transition-state theory on r2SCAN+rVV10 predicts that the reaction [C2H5O]* + Hf(OtBu)4 → OtBu* + [C2H5O]Hf(OtBu)3 (Hf(OtBu)4 = tetrakis(tert-butoxo)hafnium) at a full inhibitor layer of ethanol (bound by EtOH → C2H5O* + ½ H2; 4.7 per nm²), less one molecule per cell, on bare Cu(111) (1.48 nm² cell, gas at 10 Pa) (remark: not checked against measurements; with estimated vibrations) has a −k_B d ln k_des/d(1/T) of the gaseous product at 250 °C of 1.09 eV, a base-10 logarithm of the Arrhenius A factor for release of the gaseous product from the surface, in s⁻¹, at 250 °C of 19.0 and a log10(k_des/s⁻¹) of the gaseous product at 250 °C of 8.5.